## Y2(CO3)2(C2O4)·2H2O in Cmcm
r2SCAN+rVV10 results
calculated band gap: 4.04 eV

## Y5ScN6 in C2/m
r²SCAN results
calculated band gap: 0.54 eV

## beryllium sulphide in P6_3mc
r²SCAN results
calculated band gap: 3.70 eV
measured: BeS (F-43m): band gap 5.5 eV

## La2ScSbO7 in Imma
r²SCAN results
calculated band gap: 3.48 eV

## NaNiZr2F11 in C2/m
r2SCAN+U results
calculated band gap: 5.48 eV

## CaInF5 in C2/c
r²SCAN results
calculated band gap: 5.95 eV

## Ba4Ir3TaO12 in R-3m
r²SCAN results
calculated band gap: 0.36 eV

## Ca2AgSbO6 in P21/m
r²SCAN results
calculated band gap: 0.90 eV

## BeAs2 in P2_1/c
r²SCAN results
calculated band gap: 1.01 eV

## RbIn3Cr2O8(OH)6 in R-3m
r²SCAN results
calculated band gap: 2.97 eV

## plutonium oxyfluoride in P4/nmm
r²SCAN results
calculated band gap: 0.56 eV

## ThAgPO in P4/nmm
r²SCAN results
calculated band gap: 0.17 eV

## KNaSO4 in P3m1
r²SCAN results
calculated band gap: 6.01 eV

## Ba2SrMoO6 in C2/m
r²SCAN results
calculated band gap: 2.57 eV

## Ba3MnUS6 in R-3c
r2SCAN+rVV10 results
calculated band gap: 0.71 eV

## Cs2Pd3S4 in Fmmm
r2SCAN+rVV10 results
calculated band gap: 1.49 eV

## MgBeS2 in I-42d
r²SCAN results
calculated band gap: 3.66 eV

## ZrMoO4 in I4_1/amd
r2SCAN+U results
calculated band gap: 2.77 eV

## V4O9 in C2/m
r2SCAN+U results
calculated band gap: 1.20 eV

## WMo2Se4S2 in P3m1
r2SCAN+rVV10 results
calculated band gap: 0.83 eV

## SrAu2GeSe2S2 in C2
r2SCAN+rVV10 results
calculated band gap: 0.98 eV

## Ba2NiRuO6 in R-3m
r2SCAN+U results
calculated band gap: 0.00 eV

## IrO(PO4) in C2/c
r²SCAN results
calculated band gap: 0.00 eV

## scandium selenite in P6_3/m
r²SCAN results
calculated band gap: 4.48 eV

## Nd2Cu2Cd in Cmmm
r²SCAN results
remark: 4f levels left out
calculated band gap: 0.00 eV

## Mn5GaSe8 in F-43m
r²SCAN results
calculated band gap: 0.00 eV

## KNaSe in Pnma
r2SCAN+rVV10 results
calculated band gap: 2.75 eV

## CaHfN2 in R-3m
r²SCAN results
calculated band gap: 0.87 eV

## RbNdTe2 in R-3m
r2SCAN+rVV10 results
remark: 4f levels left out
calculated band gap: 1.54 eV

## 4H-BaSrMn2O6
r2SCAN+U results
calculated band gap: 2.27 eV

## Cs2Cu3ZrF12 in R-3m
r²SCAN results
calculated band gap: 1.27 eV

## tritin octafluoride in P2_1/c
r2SCAN+rVV10 results
calculated band gap: 3.76 eV